[hybrid DFT (HSE06)] RhPtGe (F-43m): computed band gap = 0.00 eV
[TASK] Na2TiF6 (P-62m): computed band gap = 4.64 eV
[DFT (LDA)] Mn3Si4 (I4/mmm): computed band gap = 0.00 eV
[vdW-DF-C09] silica (I-4): computed band gap = 6.44 eV; vs lab value: SiO2 (phase not stated): band gap = 9.0 eV (300 K)
[DFT (r2SCAN)] HfIrAgSn (I-4m2): computed band gap = 0.20 eV
[TM] MgHfIrIn (F-43m): computed band gap = 0.82 eV
[TASK] Mg2CdZnSe2S2 (C2): computed band gap = 3.66 eV
[hybrid DFT (HSE06)] Au2ZnSnTe4 (I-42m): computed band gap = 0.00 eV
[hybrid DFT (HSE06)] titanium(III) oxide (C2/m) (remark: doubtful: it relaxed to a cell whose proportions differ from the given one's by over 8%): computed band gap = 0.79 eV; vs lab value: Ti2O3 (corundum, R-3c): band gap = 0.1 eV (approximate, low-temperature insulating phase)
[DFT (PBEsol)] Ni3Ge (P63/mmc), on the lattice of Ni3Sn: computed band gap = 0.00 eV
[LAK] BaSn2 (Fd-3m): computed band gap = 0.00 eV
[hybrid DFT (HSE06)] PdTeSe (P21/c), +1.6% strain applied along the [010] axis: computed band gap = 0.00 eV
[WC] CuGa2AsSe2 (I-4m2), using the CuGa2AsTe2 cell parameters: computed band gap = 0.00 eV
[v2-sregTM] Hf3ScTi4As4 (I4mm), on the lattice of Hf3ScTi4P4: computed band gap = 0.00 eV
[DFT (r2SCAN)] BaMnAs (P4/nmm) (remark: doubtful: it relaxed to a cell whose proportions differ from the given one's by over 8%): computed band gap = 0.00 eV
[rVV10] Cu2SnSiO6 (Pmm2), on the lattice of Cu2SnGeO6 (remark: doubtful: the gap is so narrow that the bands may be crossed or inverted): computed band gap = 0.05 eV
[DFT (PBEsol)] Y3CuO6 (P-1): computed band gap = 0.77 eV
[MS-PBEl] Zr3Mo (Cmmm): computed band gap = 0.00 eV
[HSEsol+SOC] CaYPt2 (P4/mmm): computed band gap = 0.00 eV
[hybrid DFT (HSE06)] Ca2La2Ru (P4/mmm): computed band gap = 0.00 eV
[hybrid DFT (HSE06)] Ti2InN (R3m), using the Hf2InN cell parameters: computed band gap = 0.00 eV; vs lab value: unstrained Ti2InN (Cr2AlC type, P63/mmc): band gap = 0 eV (a metal, no gap)
[M06-SX] Ba2BiSbO6 (C2/m), +2% uniaxial strain along [100]: computed band gap = 3.15 eV
[hybrid DFT (HSE06)] RbCdYBr5Cl (P1), +2% strain applied along the [001] axis: computed band gap = 4.68 eV
[hybrid DFT (HSE06)] Y4InAl (P-6m2): computed band gap = 0.00 eV